First-principles data

| crystal | symmetry | system | method | remark | result |
|---|---|---|---|---|---|
| Cd2HgO3(10-10) slab | No. 166 | 3.9 Å film | r²SCAN | - | work function φ 5.01 eV |
| Ni2GeO4 | Fd-3m | Be substituting for Ni, 1 in 8 | HSE06 | - | calculated largest gap near EF 3.691 eV; calculated HOMO-LUMO energy gap ΔEHL 3.691 eV; total magnetization of the cell 14 μB; max. atomic spin moment ms 1.733 μB |
| wolframite InO4Ta | No. 13 | Ir_Ta, 1 in 4 | RS-DDH | doubtful | calculated largest gap near EF 1.981 eV |
| F4NiSr(010) slab | No. 36 | 14.3 Å film | r²SCAN+rVV10 | not the ground state | E_vac − E_CBM 3.37 eV |
| Bi2HfMgPt2 | No. 43 | - | r²SCAN | - | unit-cell edge length a 9.163 Å; b-axis lattice constant 9.163 Å; c lattice constant 12.98 Å |
| SrRu4Sb12 | Im-3 | As substituting for Sb, 1 in 24 | r²SCAN+SOC | - | density of states within about 0.4 eV of the Fermi energy 0.589 states/eV per atom |
| Pd5Se2Sn | No. 139 | two-dimensional structure, 1 layer | BEEF-vdW | - | formation energy -0.34 eV/atom |
| AsGa3NP(100) slab | No. 44 | 3.7 Å film | HSE06 | - | calculated band gap Eg 1.37 eV |
| LuO4Y | - | (010) slab, about 7 Å thick (on the ordered crystal's own axes), with Dy for the outermost Lu | HSE06 | - | magnetic moment per atom 0.42 Bohr magnetons per atom |
| Ti3VC3 | Cmcm | neutral Ti vacancy (site 2 of 2), 28-atom cell, from the pure elements | optB88-vdW | doubtful: it includes the strain energy of another functional's geometry | defect formation enthalpy ΔHf 6.68 eV |
| BeCdSe2(100) slab | No. 31 | 5.8 Å film | HSE06 | - | calculated band gap Eg 3.06 eV |
| Ge5Si | P31m | In substituting for Si, 1 in 6 | PBEsol | doubtful | energy of substitution 0.57 eV |
| Cu2InMg | No. 194 | - | SG4 | - | density of states within about 0.4 eV of the Fermi energy 0.286 states/eV per atom |
| Rb2Cd2OS2 | P-1 | - | r²SCAN | - | calculated band gap Eg 2.07 eV |
| ordered Hf0.5Zr0.5V2 | No. 216 | Na_Hf, 1 in 4 | PBEsol | - | energy of substitution 2.69 eV |
| BC2CsF8 | No. 11 | - | HSE06 | - | smallest interatomic separation 1.361 Å |